According to DFT-PBEsol, Ag3Hf3Hg2MgTi3 [Cmm2] (uniaxially strained by +0.5% along [010]) has an electronic density of states near the Fermi level (within about 0.4 eV) of 0.635 states/eV per atom, a strain energy of 0.051 meV/atom and a uniaxial normal stress (compression negative) of 0.362 GPa.
At the rMS-RPBEl level, C4MoNb3Ti2 [P3m1] shows an electronic density of states near the Fermi level (within about 0.2 eV) of 0.756 states/eV per atom.
At the v2-sregTM level, Fe3Ni2Y [P6/mmm] shows a net magnetic moment μ of 1.3 Bohr magnetons per atom.
According to HSE06+BSE, C14H24Si2 [C2/m] (at 1 GPa) has a lowest direct exciton binding energy of 2.253 eV and a n at 589 nm including e–h interaction of 1.792.
According to DFT-PBEsol, ordered Mg0.5Cd0.25Zn0.25Te [I-42m] (under biaxial strain of +1% in the (001) plane) has a direction-averaged hole mass mh (harmonic mean) of 0.358 m_e, a strain energy of 0.758 meV/atom and an average in-plane normal stress (+ tensile, − compressive) of 0.399 GPa.
At the r²SCAN+D3(BJ)-ATM level, chlorothiazide (C7H6ClN3O4S2) [P1] (+1.5% biaxial strain in (001), no Poisson relaxation) shows a strain energy of 0.517 meV/atom and an average in-plane normal stress (+ tensile, − compressive) of 0.466 GPa.
At the DFT-PBEsol level, Co3Cr [Pm-3m] shows a second-order elastic constant C44 of 217.0 GPa, a Poisson's ratio νH in the Hill approximation of 0.254, a longitudinal wave velocity of the polycrystalline aggregate of 7.469 km/s, a polycrystalline shear wave velocity of 4.290 km/s and a θD from the mean sound velocity of 656.5 K.
When S2Ta (hexagonal) is measured, the formation enthalpy is -354 kJ/mol (298 K). According to DFT-r2SCAN, S2Ta [P42/mnm] has a ΔEf of -1.1 eV/atom.
According to DFT-r2SCAN, Au5Li4 [I4/mmm] (remark: doubtful) has a unit-cell edge length c of 4.063 angstrom and a mean nearest-neighbour distance of 2.664 angstrom.
At the r²SCAN+SOC level, Cu3Mo13 [Amm2] shows a computed bandgap energy of 0.0 eV.
At the M06-SX level, ordered Pd5AuSe0.5S0.5 [I4/mmm] shows a computed bandgap energy of 0.0 eV.
At the MS0 level, CoSi2TaZr [I-4m2] shows a net magnetic moment μ of 0.4 Bohr magnetons per atom.
According to TASK, InMg2O6Sb [R3] (ε = +2% along [0001], all other strain components zero) has a computed bandgap energy of 3.9 eV.
At the vdW-DF3-opt2 level, Cd3SeTe2 [P-3m1] shows an electronic density of states near the Fermi level (within about 0.2 eV) of 0.420 states/eV per atom.
When CuGaS2 (I-42d) is measured, the electron mass is 0.13 m_e (phase-shift-difference). According to DFT-r2SCAN, chalcopyrite CuGaS2 has an average electron effective mass of 0.17 m_e.
According to DFT-HSE06, AuSbZn [P63mc] (under biaxial strain of +1.5% in the (0001) plane) has an electronic density of states near the Fermi level (within about 0.2 eV) of 0.252 states/eV per atom.